{"compound": "Au1 Ba1 Ga1", "space_group": "P6̄m2, no. 187", "method": "r2SCAN meta-GGA", "electrons per atom (filled shells, Ga 4p)": 2.7, "band centre from the Fermi level (filled shells, Ga 4p) [eV]": -1.99}
{"compound": "Li1 Rh2 Y3", "space_group": "P3̄m1, no. 164", "method": "r2SCAN meta-GGA", "electrons per atom (filled shells, Y 4d)": 2.1, "band centre from the Fermi level (filled shells, Y 4d) [eV]": -2.01, "electrons per atom (filled shells, Rh 4d)": 8.4, "band centre from the Fermi level (filled shells, Rh 4d) [eV]": -2.49}
{"compound": "Ag(C₈H₆ON₄S)(PF₆)", "space_group": "Cm, no. 8", "method": "r2SCAN+rVV10", "electrons per atom (filled shells, Ag 4d)": 9.9, "band centre from the valence band top (filled shells, Ag 4d) [eV]": -2.11, "electrons per atom (filled shells, C 2p)": 2.4, "band centre from the valence band top (filled shells, C 2p) [eV]": -6.13, "electrons per atom (filled shells, P 3p)": 0.8, "band centre from the valence band top (filled shells, P 3p) [eV]": -8.88}
{"compound": "Cu4 Ni1 Pd4", "space_group": "I4/mmm, no. 139", "method": "r2SCAN meta-GGA", "electrons per atom (filled shells, Ni 3d)": 8.7, "band centre from the Fermi level (filled shells, Ni 3d) [eV]": -1.93, "electrons per atom (filled shells, Pd 4d)": 9.4, "band centre from the Fermi level (filled shells, Pd 4d) [eV]": -2.71, "electrons per atom (filled shells, Cu 3d)": 9.8, "band centre from the Fermi level (filled shells, Cu 3d) [eV]": -2.38}